First-principles data

Crystal	Symmetry	Theory	Result
Cu3(TeO3)2I2	C2/m	r2SCAN+rVV10	net spin moment 0.00 μB/atom
Co-Ni-Pt compound CoNi4Pt3	P4/mmm, No. 123	r2SCAN meta-GGA	C11 348 GPa; C12 157 GPa; C13 202 GPa; C33 262 GPa; C44 136 GPa; C66 82.3 GPa
calcium gold germanide Ca2Au5Ge3	Ibam, No. 72	r2SCAN meta-GGA	nearest-neighbour Au–Ge distance 2.46 Å; nearest-neighbour Ca–Au distance 3.14 Å
Ta-Co-Ni-Ru compound TaCoNiRu	Pmmm, No. 47	r2SCAN meta-GGA	modulus of the Ta atomic spin moment with SO coupling 0.19 Bohr magnetons; modulus of the Co atomic spin moment with SO coupling 1.46 Bohr magnetons; modulus of the Ru atomic spin moment with SO coupling 0.36 Bohr magnetons; net spin magnetisation including spin-orbit coupling 1.52 μB per formula unit
CsAgLaBr6	C2	r2SCAN+rVV10	me* 38.00 m₀
Y-Pd-Cu compound YPdCu4	F-43m, No. 216	r2SCAN meta-GGA	rigidity modulus 45.9 GPa; modulus of elasticity in tension 123 GPa; ν 0.34; crystallographic density Dx 8.65 g cm⁻³; incompressibility K 132 GPa; elastic anisotropy (universal index) 0.01
potassium aluminum arsenide K3Al2As3	P21/m, No. 11	r2SCAN+rVV10	b-axis hole mass mh,b 0.70 m₀; hole eff. mass (3° from c) 1.4 m₀; m* of holes at 3° from the normal to (100) 3.6 m₀
potassium cerium silver sulfide KCe2Ag3S6	C2/m, No. 12	r2SCAN+rVV10 shifted to the HSE06 gap	real part of the refractive index at 589 nm with the electric field 37° off the a axis 2.41; refractive index nb at 589 nm 2.90; n(589 nm) at 42° from c 3.36
strontium lutetium iridium oxide Sr3LuIrO6	R-3c, No. 167	r2SCAN meta-GGA	m*_DOS (electrons) 0.71 m₀; effective density of states for electrons at room temperature 1.5e+19 cm⁻³; energy of the next conduction band above the lowest one 0.06 eV; hole effective mass 2.1 m₀; hole density-of-states effective mass 2.6 m₀; effective density of states in the valence band at room temperature 1e+20 cm⁻³
hafnium niobium phosphide HfNbP	Pnma, No. 62	r2SCAN meta-GGA	mean atoms-in-molecules (AIM) basin volume for Hf 14.7 Å^3; mean atoms-in-molecules (AIM) basin volume for Nb 16.3 Å^3; mean atoms-in-molecules (AIM) basin volume for P 19.3 Å^3
Hf-Fe-Al compound HfFe2Al10	Cmcm, No. 63	r2SCAN meta-GGA	rigidity modulus 79.2 GPa; modulus of elasticity in tension 197 GPa; ν 0.24; crystallographic density Dx 4.87 g cm⁻³; incompressibility K 129 GPa; elastic anisotropy (universal index) 0.09
CaMg8Ag4	I4/mmm	r2SCAN meta-GGA	bulk modulus 53 GPa